First-principles data

Within transition-state theory on r2SCAN+rVV10, the etch step (*Si)2(*SiBr)SiBr + H2O(g) → (*Si)2SiBr(OH) + *SiHBr (H2O breaking the Si-Si dimer bond) on (2×1) Si(100) with one bromine atom chemisorbed on each atom of the surface dimers (in-plane cell area of 1.18 nm²) (remark: this method missed its lab check on barriers) is found to have a log10 of the rate of crossing the barrier in s⁻¹ (from the gas at 1 Torr, per free site, 25 °C) of -22.8, a log10 of the rate of crossing the barrier in s⁻¹ (from the gas at 1 Torr, per free site, 250 °C) of -12.1, a log10 of the rate of crossing the barrier in s⁻¹ (from the gas at 1 Torr, per free site, 600 °C) of -6.3, a log10 of the rate constant of crossing the barrier in s⁻¹ (from the adsorbed state, 25 °C) of -17.9 and a log10 of the rate constant of crossing the barrier in s⁻¹ (from the adsorbed state, 250 °C) of -6.3.
Within transition-state theory on rev-vdW-DF2//r2SCAN+rVV10, the reaction O-H* + WF6 → O-WF5* + HF (first ligand exchange) on silanol-terminated SiO2(101) in the α-cristobalite structure, α_OH = 4.9 OH/nm² (single silanols only) (surface supercell of 1.63 nm²) (remark: r2SCAN+rVV10 missed its lab check on barriers) is found to have a log10 of the rate of crossing the barrier in s⁻¹ (from the gas at 1 Torr, per free site, 100 °C) of -8.2, a log10 of the rate of crossing the barrier in s⁻¹ (from the gas at 1 Torr, per free site, 200 °C) of -6.5, a log10 of the rate of crossing the barrier in s⁻¹ (from the gas at 1 Torr, per free site, 300 °C) of -5.3, a log10 of the rate of crossing the barrier in s⁻¹ (from the gas at 1 Torr, per free site, 400 °C) of -4.5, a log10 of the rate constant of crossing the barrier in s⁻¹ (from the adsorbed state, 100 °C) of 0.0 and a log10 of the rate constant of crossing the barrier in s⁻¹ (from the adsorbed state, 200 °C) of 2.2.
Within transition-state theory on r2SCAN+rVV10, the etch step (*Ge)2(*GeCl)SiCl + HCl(g) → (*Ge)2SiCl2 + *GeHCl (HCl breaking the Si-Ge dimer bond) on (100)-oriented Si0.5Ge0.5 with a 2×1 surface whose dimer atoms each carry one Cl (Si site with initial bond lengths Si-Cl 2.04 Å and Si-Ge 2.38, 2.39, 2.46 Å, breaking the 2.46 Å bond, 1.22 nm² cell) (remark: this method missed its lab check on barriers; one random arrangement of the alloy) is found to have a log10 of the rate of crossing the barrier in s⁻¹ (from the gas at 1 Torr, per free site, 25 °C) of -22.3, a log10 of the rate of crossing the barrier in s⁻¹ (from the gas at 1 Torr, per free site, 250 °C) of -11.5, a log10 of the rate of crossing the barrier in s⁻¹ (from the gas at 1 Torr, per free site, 600 °C) of -5.6, a log10 of the rate constant of crossing the barrier in s⁻¹ (from the adsorbed state, 25 °C) of -15.8 and a log10 of the rate constant of crossing the barrier in s⁻¹ (from the adsorbed state, 250 °C) of -4.1.
The reaction N-SiH2Cl* + H → N-SiHCl* + H2 (hydrogen abstraction by a radical; following N-H* + SiH2Cl2 → N-SiH2Cl* + HCl; the grafted Si is bonded to one NH of the surface) on β-phase Si3N4(0001) with surface group densities of 6.0 nm⁻² (NH2) and 6.0 nm⁻² (NH) (surface supercell of 1.50 nm²) was studied in transition-state theory on ωB97M-V//r2SCAN+rVV10 with a CCSD(T) cluster correction (remark: not checked against measurements), where its log10 of the rate of crossing the barrier in s⁻¹ (from the gas at 1 Torr, per free site, 100 °C) equals 4.0, its log10 of the rate of crossing the barrier in s⁻¹ (from the gas at 1 Torr, per free site, 200 °C) equals 4.3, its log10 of the rate of crossing the barrier in s⁻¹ (from the gas at 1 Torr, per free site, 300 °C) equals 4.6 and its log10 of the rate of crossing the barrier in s⁻¹ (from the gas at 1 Torr, per free site, 400 °C) equals 4.8.
Within transition-state theory on ωB97M-V//r2SCAN+rVV10, the reaction GeH4(g) + Cl* → H* + GeH3Cl(g) (exchange with a surface group; the two bonds swap partners) at a surface Si atom on Cl-covered Si(001)-2×1, with one C atom just under the site (surface supercell of 2.36 nm²) (remark: not checked against measurements) is found to have a log10 of the rate of crossing the barrier in s⁻¹ (from the gas at 1 Torr, per free site, 400 °C) of -8.7, a log10 of the rate of crossing the barrier in s⁻¹ (from the gas at 1 Torr, per free site, 600 °C) of -6.0, a log10 of the rate of crossing the barrier in s⁻¹ (from the gas at 1 Torr, per free site, 800 °C) of -4.3 and a log10 of the rate of crossing the barrier in s⁻¹ (from the gas at 1 Torr, per free site, 1000 °C) of -3.1.
Within transition-state theory on rev-vdW-DF2//r2SCAN+rVV10, the ligand transfer F* + SiCl2(CH3)2 → Cl* + SiFCl(CH3)2, which hands Cl to a top Mg atom (originally bonded to 5 F) on (110) MgF2 (cell area 1.58 nm²) (remark: r2SCAN+rVV10 missed its lab check on barriers) is found to have a log10 of the rate of crossing the barrier in s⁻¹ (from the gas at 1 Torr, per free site, 150 °C) of -0.4, a log10 of the rate of crossing the barrier in s⁻¹ (from the gas at 1 Torr, per free site, 250 °C) of -0.3, a log10 of the rate of crossing the barrier in s⁻¹ (from the gas at 1 Torr, per free site, 350 °C) of -0.1, a log10 of the rate constant of crossing the barrier in s⁻¹ (from the adsorbed state, 150 °C) of 1.7, a log10 of the rate constant of crossing the barrier in s⁻¹ (from the adsorbed state, 250 °C) of 3.7 and a log10 of the rate constant of crossing the barrier in s⁻¹ (from the adsorbed state, 350 °C) of 5.0.
Within transition-state theory on RPBE//r2SCAN+rVV10, the reaction O-SiH2(NEt2)* + H2O → O-SiH2(OH)* + HNEt2 (co-reactant's ligand exchange; following O-H* + SiH2(NEt2)2 → O-SiH2(NEt2)* + HNEt2; the grafted Si is bonded to one O of the surface) on a-InGaZnO4 with 6.9 OH/nm² (surface supercell of 1.16 nm²) (remark: r2SCAN+rVV10 missed its lab check on barriers; a lower path may exist; one patch of a glass that a learned potential made) is found to have a log10 of the rate of crossing the barrier in s⁻¹ (from the gas at 1 Torr, per free site, 100 °C) of -6.1, a log10 of the rate of crossing the barrier in s⁻¹ (from the gas at 1 Torr, per free site, 200 °C) of -4.6, a log10 of the rate of crossing the barrier in s⁻¹ (from the gas at 1 Torr, per free site, 300 °C) of -3.6, a log10 of the rate of crossing the barrier in s⁻¹ (from the gas at 1 Torr, per free site, 400 °C) of -2.9, a log10 of the rate constant of crossing the barrier in s⁻¹ (from the adsorbed state, 100 °C) of 1.3 and a log10 of the rate constant of crossing the barrier in s⁻¹ (from the adsorbed state, 200 °C) of 3.5.